Computed values

| formula | case | functional | remark | core-level Zn 2p binding-energy shift (relative to its element's mean in the defect-free film, mean over 14 sites where that is Zn) [eV] | core-level Zn 2p binding-energy shift (relative to its element's mean in the defect-free film, lowest of 14 sites where that is Zn) [eV] | core-level Zn 2p binding-energy shift (relative to its element's mean in the defect-free film, highest of 14 sites where that is Zn) [eV] | core-level Zn 2p binding-energy shift (relative to its element's mean in the defect-free film, mean over the 9 sites where it's bonded to 3 O and 1 H) [eV] | core-level Zn 2p binding-energy shift (relative to its element's mean in the defect-free film, mean over the 4 sites where it's bonded to 4 O and 1 H) [eV] |
|---|---|---|---|---|---|---|---|---|
| non-crystalline InGaZnO4 formed by cooling at 270 kelvin per picosecond | nearest metal to an H on metal at interstitial H (charge -1) | LAK ΔSCF on r2SCAN geometries | not checked against measurements; a learned potential made the glass; without the cell's charged background, about 0.2 eV higher per unit of positive charge; some sites aren't minima in HSE06; some sites include a lasting rearrangement of the glass; most sites probably have a lower form | 0.01 | -0.77 | 0.57 | -0.08 | 0.14 |